formula; symmetry; case; theory; remark; result
[Cu(H₂O)₆]²⁺(aq) + C₂H₃N₃(aq) ⇌ [Cu(C₂H₃N₃)(H₂O)₅]²⁺(aq) + H₂O; -; ligand, in any protonation state: 1,2,3-triazole; LC-ωPBE-D3(BJ)/SMD//B3LYP-D4 with no outer waters; "the same calculation in ωB97M-V/SMD missed its lab check; the method's mean absolute error on like measurements is 8.8 log units"; base-10 logarithm of the binding constant K at 25 °C 5.0
gaseous CoF3; -; name: cobalt trifluoride; ωB97M-V//ωB97X-D3(BJ); not checked against measurements; "vertical IP 13.43 eV; electron affinity at the fixed neutral geometry 3.34 eV; adiabatic electron affinity EA_ad 3.86 eV; anion VDE 4.47 eV"
amorphous phase of InGaZnO₄ (3 K/ps quench); -; 96 O atoms, defect-free, quenched sample 5; DFT-r2SCAN; "not checked against measurements; a learned potential made the glass"; "mean initial-state O 1s core-level shift (CLS) of the 7 sites with 2 Ga and 1 Zn nearest neighbours, relative to the mean binding energy of all O sites -0.10 eV; mean initial-state O 1s core-level shift (CLS) of the 3 sites with 2 Ga and 2 Zn nearest neighbours, relative to the mean binding energy of all O sites 0.21 eV; mean initial-state O 1s core-level shift (CLS) of the 3 sites with 1 Ga and 2 Zn nearest neighbours, relative to the mean binding energy of all O sites -0.11 eV; mean initial-state O 1s core-level shift (CLS) of the 4 sites with 2 In and 1 Ga nearest neighbours, relative to the mean binding energy of all O sites -0.17 eV; average initial-state O 1s binding energy shift of the 10 atoms coordinated by 2 In, 1 Ga and 1 Zn relative to the overall O average -0.02 eV; mean initial-state O 1s core-level shift (CLS) of the 3 sites with 2 In and 1 Zn nearest neighbours, relative to the mean binding energy of all O sites -0.62 eV"
intermediate in the aqueous cleavage of the As-O bond of As(OH)2-OAs(OH)2 (a cluster model of the native oxide of a III-V compound of As) by F⁻; -; "3 further explicit waters, etchant at 1 mol/L, associative path; at this point: adduct"; ωB97M-V/SMD//B3LYP-D4; -; "As–O(leaving group) Wiberg bond index 0.65; central As atomic charge (IAO) 1.33 e; leaving-oxygen IAO charge -0.90 e; As-F WBO (newly formed bond) 0.20"
amorphous In-Zn oxide (In:Zn = 2:1); -; O atom (bonded to 1 In and 3 Zn at 1.93 to 2.07 Å), defect-free, quenched sample 2; LAK on r2SCAN geometries; "such values missed their lab check; a learned potential made the glass"; nuclear quadrupole coupling constant C_Q of ¹⁷O 2.48 MHz
Ga/V-substituted TiO₂ with the α-PbO₂ crystal structure (1 Ti-site Ga and 1 Ti-site V per 8 f.u.); -; lowest arrangement found, stress-free, space group P1; HSE06 on r2SCAN+rVV10 geometries; "not checked against measurements; the α-PbO2-type cell's phonons weren't tested"; calculated E_gap 3.6 eV
aqueous [Bi(C2H8NO)(OH)(H2O)5]³⁺; -; "distorted pentagonal bipyramidal, singlet, ligand bound by 1 alcohol OH, protonated at amine N and coordinated alcohol O; ligand, in any protonation state: ethanolamine"; B3LYP-D4/C-PCM with no outer waters; -; "bond length from Bi to the ligand's alcohol OH 2.519 Å; Bi–O distance to the hydroxido ligand 2.145 Å; shortest Bi–O_w bond distance 2.473 Å; Bi–H2O bond length (max) 2.823 Å"
Sc-Ni-Ga compound ScNiGa₂; Cmcm, No. 63; r2SCAN structure, axes a < c < b; r2SCAN with spin–orbit coupling + Boltzmann transport with a constant mean free path; the same calculation in r2SCAN missed its lab check; "1/(e·abs(mean R_H)) at 295 K 1.87 ×10²² cm⁻³; Hall mobility per nm of mean free path at 295 K 2.14 cm² V⁻¹ s⁻¹"
gas-phase dissociative ionization e⁻ + SbH2(vinyl) → SbH(vinyl)⁺ + H + 2 e⁻; -; -; B2GP-PLYP-D3(BJ)//ωB97X-D3(BJ); not checked against measurements; thermochemical onset at 0 K 10.35 eV
amorphous In-Ga-Zn oxide (In:Ga:Zn = 2:3:1); -; "Zn atom (neighbours O at 1.93, 2.02, 2.04, 2.05 and 2.28 Å; nearest metal Ga at 2.67 Å; 5.21 Å from the defect) at an O vacancy holding one H (charge 0; as H on metal; the missing O was bonded to 1 In, 1 Ga and 1 Zn; nearest metals In at 1.9 Å, Zn at 2.1 Å, Ga at 2.3 Å, In at 3.3 Å and In at 3.4 Å)"; DFT-r2SCAN; "not checked against measurements; a learned potential made the glass; it may ionize in a larger cell; the isotropic part lacks core polarization; this form is never the stable one in HSE06"; "isotropic HFCC of ⁶⁷Zn 14.7 MHz; principal ⁶⁷Zn hyperfine coupling constant of smallest magnitude 14.0 MHz; ⁶⁷Zn hyperfine tensor eigenvalue of second-largest magnitude 14.2 MHz; ⁶⁷Zn hyperfine principal value (largest in magnitude) 16.0 MHz"
gas-phase reaction ZnH → Zn + H; -; -; ωB97M(2)//PBE0-D3(BJ); -; BDE at 298 K 91.7 kJ/mol
diamond cubic elemental silicon; -; Oᵢ-Al_Si pair, charge 0, spin 1/2, about Cs symmetry, nucleus: Si with 4 Si at 2.35 to 2.36 Å, 3.64 Å from the atom with the most spin; r2SCAN on HSE06 geometries; "this charge is never the stable one; probably depends on the cell's size; sensitive to the k-mesh; the isotropic part lacks core polarization"; "²⁹Si a_iso -19.6 MHz; anisotropic ²⁹Si hyperfine constant b (A∥ = a + 2b) -6.05 MHz"
H_i defect in amorphous In-Ga oxide, cation ratio In:Ga = 1:5; -; 180-atom sample no. 8, Fermi level at the conduction band minimum, against ½H2; DFT-HSE06; "a learned potential made the glass; the activation energy is too high, to judge by measurements"; formation plus migration energy for long-range diffusion, from the lowest-energy site, charge state +1 0.80 eV
a shorted capacitor of tetragonal (P4mm) PbTiO3 (001) between RuO2-ended SrRuO3(001) electrodes; -; 9 cation planes thick, ending in PbO, cubic perovskite SrRuO3 strained to fit the film, abrupt single-domain model; HSE06 band edges on the r2SCAN+rVV10 line-up; "this method missed its lab check; the film is so thin that its interfaces distort its middle"; "n-type Schottky barrier with polarisation pointing away from the interface 1.42 eV; electron Schottky barrier height with polarization pointing toward the interface 0.82 eV; p-type Schottky barrier with polarisation pointing away from the interface 1.36 eV; hole injection barrier at the electrode to which the polarization points 1.96 eV"
gas-phase dissociation TiF4(NHMe2) → TiF3(NHMe2) + F; -; -; PBE0-D3(BJ)//ωB97X-D3(BJ); not checked against measurements; bond dissociation energy (BDE) at 0 K 5.32 eV
NiCl2(10-14) with one added NiCl2 unit; -; reaction Ni* + TMEDA(g) → Ni(TMEDA)* (TMEDA = tetramethylethylenediamine) at the added Ni atom (originally bonded to 4 Cl), 1.44 nm² cell; r2SCAN+rVV10; not checked against measurements; energy of reaction for ligand uptake -2.49 eV
alpha-aluminum(III) oxide; -; Va_O-C_O pair, charge +1, spin 1/2, about C1 symmetry, nucleus: O with 4 Al at 1.86 to 1.98 Å, 2.79 Å from the atom with the most spin; DFT-HSE06; -; p-projected spin magnetization within the atom's PAW sphere 0.023 electrons
gas-phase reaction Sb(SiMe3)3 + NH3 → Sb(SiMe3)2(NH2) + SiHMe3; -; -; ωB97M(2)//PBE0-D3(BJ); "not checked against measurements; the barrier from the reactants' complex may be much higher"; one-step activation enthalpy at 298 K relative to the separated reactants 246.8 kJ/mol
gas-phase dissociation HfMeF2⁺ → HfF2 + CH3⁺; -; -; ωB97M-V//ωB97X-D3(BJ); "not checked against measurements; the spin-orbit correction may lower a closed shell slightly too much"; D(0 K) 5.42 eV
decomposition of surface-bound CH₂CCCCH₂ to CH₂CC* and CH₂C* on Ru/Si-terminated CsCl-type RuSi (110); -; -; rev-vdW-DF2; -; "length of the breaking C-C bond at the TS 1.82 Å; magnitude of the imaginary vibrational wavenumber at the saddle point, slab kept rigid 450 cm^-1; Q_ads^TS (Bader, net) -1.83 e; E_ZPE(TS) − E_ZPE(IS) -0.06 eV"
surface-bound SiBr₂Cl₂ on silicon-terminated C54-TiSi₂(111); -; -; detailed balance with unit sticking on rev-vdW-DF2; this method missed its lab check on binding energies; "log10 of the thermal desorption rate constant k_des in s⁻¹ at 200 °C 12.9; log10 of the thermal desorption rate constant k_des in s⁻¹ at 300 °C 13.5; log10 of the thermal desorption rate constant k_des in s⁻¹ at 400 °C 13.9"
Ga substituting for one Pd atom in the first layer of the Pd(100) surface; -; -; BEEF-vdW on rescaled rev-vdW-DF2 geometries; the same calculation in rev-vdW-DF2 missed its lab check on pure metals; "substitution energy of Ga for Pd (Ga referenced to gas-phase GaH₃ minus 3/2 H₂, Pd to solid Pd) -3.35 eV; ΔE_seg (this site minus the equivalent site at 3.9 Å depth) 0.07 eV"
clean Mo(110); -; "reaction [C4H9O3P]H* + MoO2Cl2 → [C4H9O3P]MoOCl2(OH)* at a full inhibitor layer of butylphosphonic acid (bound by BuPO3H2 → PC4H10O3* + ½ H2; 5.9 per nm²), 1.54 nm² cell"; r2SCAN+rVV10; -; "Bader net atomic charge of the reacting H at the saddle point 0.60 e; Bader net atomic charge of the reacting Mo at the saddle point 2.25 e"
elemental ruthenium; P6₃/mmc, No. 194; hydrogen diffusing interstitially; DFT-r2SCAN; this method missed its lab check on activation energies; "migration barrier for 3D diffusion without ZPE correction 0.67 eV; E_m (3D diffusion, with ZPE) 0.72 eV"
substitutional Co impurity at a lattice site 2.2 Å beneath the (110) surface of Ta; -; -; BEEF-vdW on rescaled rev-vdW-DF2 geometries; "the same calculation in rev-vdW-DF2 missed its lab check on pure metals; its moment differs between functionals, so its structure may too; reference state: a lower magnetic state may have been missed"; ΔE_seg (this site minus the equivalent site at 4.6 Å depth) 0.29 eV
bare Cu(111); -; reaction SiMe3(NEt2) → SiMe3* + NEt2* (SiMe3(NEt2) = (diethylamino)trimethylsilane), 0.88 nm² cell; optB88-vdW//r2SCAN+rVV10; "r2SCAN+rVV10 missed its lab check on barriers; crowded by its periodic images"; "activation energy from the adsorbed state 2.09 eV; E_TS − E(separated reactants) 1.22 eV"
clean Rh(111); -; "surface Rh atom (bonded to 9 Rh, and to O of the adsorbate; 0.1 Å above the adsorbate-free surface's top heavy atom) beside reacted HCOOH (split into CHO2 (on Rh) and H (on Rh)), coverage 1.01 per nm²"; r2SCAN ΔSCF on r2SCAN+rVV10 geometries; other products may be lower; "binding energy of the Rh 3d5/2 photoemission line (zero at the Fermi level, calibrated using one measured line) 307.06 eV; Rh 3d5/2 BE shift from the substrate signal -0.16 eV; Rh 3d5/2 XPS shift due to initial-state effects, measured from the substrate's own peak -0.25 eV; final-state relaxation term in BE(Rh 3d5/2) − BE(substrate Rh 3d5/2) 0.09 eV"
Al₇BN₈; Cm, No. 8; vanadium replacing aluminum, an ordered alloy, on the 4b site with 4 N neighbours at a mean 1.90 Å; r2SCAN with HSE06 band edges; "less sure for a partly filled d or f shell; a charge may not be stable; the carriers may be the host's own; the host's gap may be too narrow; this method missed its lab check"; "(-1/-2) defect level above the top of the valence band 4.82 eV; (-1/-2) defect level below the bottom of the conduction band 0.26 eV"
splitting of surface-bound MoOBr₄ into surface-bound MoBr₄ and one oxygen adatom on the (001) face of beta-Mo₂N terminated by molybdenum and nitrogen; -; -; harmonic transition-state theory on rev-vdW-DF2; "this method missed its lab check on barriers; the path may rise further; a much lower path may exist; only an estimate, as no saddle converged; further bonds break past the saddle"; "log10 of the forward rate constant in s⁻¹ at 200 °C -3.6; log10 of the forward rate constant in s⁻¹ at 300 °C -0.7; log10 of the forward rate constant in s⁻¹ at 400 °C 1.3; log10(k_rev/s⁻¹) at 300 °C, per site at unit coverages -3.6; log10 of the reaction probability per incident gas molecule at 300 °C 0.0"
indium gallium oxide (amorphous, 3 In per 1 Ga); -; O atom (bonded to 4 In at 2.29 to 2.33 Å), defect-free, quenched sample 4; DFT-r2SCAN; "such values missed their lab check; a learned potential made the glass; the sign means little, as η is near 1"; "nuclear quadrupole coupling constant C_Q of ¹⁷O 2.61 MHz; η_Q 0.92"
the gas-phase dissociative electron attachment e⁻ + W(O)Me2 → WMe2 + O⁻; -; -; CCSD(T)//ωB97X-D3(BJ); "not checked against measurements; a ground state's spin is unsure"; thermochemical onset at 0 K 6.32 eV
Li-Pt compound LiPt; P6̄m2, No. 187; r2SCAN structure; HSE06 + Boltzmann transport with a constant relaxation time; "the same calculation in r2SCAN missed its lab check on Hall coefficients for a constant mean free path; the mean Hall coefficient's sign depends on the scattering that is assumed; so anisotropic that a polycrystal's value can lie far from the mean"; "ordinary R_H at 295 K (H ∥ a, low-field limit, negative if electron-like) -0.719 ×10⁻¹⁰ m³/C; low-field ordinary Hall coefficient R_H at 295 K for B ∥ c 1.92 ×10⁻¹⁰ m³/C; ordinary Hall coefficient R_0 in the weak-field limit at 295 K, averaged over directions (negative for electron-like carriers) 0.161 ×10⁻¹⁰ m³/C"